{"formula": "Mg4SnGe11Se24", "sg": "P312", "xc": "the study of doping limits (r2SCAN+rVV10, against HSE06's band edges)", "E_pin(p-type) − E_VBM [eV]": 0.63, "n-type dopability limit below the conduction-band minimum (CBM) [eV]": -0.40}
{"formula": "calcium selenide (CaSe)", "sg": "R-3m, no. 166", "xc": "the study of doping limits (r2SCAN, against HSE06's band edges)", "E_pin(p-type) − E_VBM [eV]": -0.62, "n-type dopability limit below the conduction-band minimum (CBM) [eV]": -0.77, "larger of the n-type and p-type doping limits [eV]": -0.62}